When Ru4Pd2Ni2Si5Ge3 [Cm, monoclinic] is calculated with PET-OMat-S (machine-learned potential), the bulk modulus is 161 GPa.
We ran PBEsol+D3(BJ) on Sb on the Se site (site 2 of 2) in Mg2Cd2Se3Te [C2, monoclinic] (substitution level 1/12) (remark: doubtful) and found that its calculated widest gap near the Fermi level is 0.955 eV.